Formula & Functional & Theoretical band gap [eV] \\
\hline
2H-copper indium oxide & r2SCAN & 0.71 \\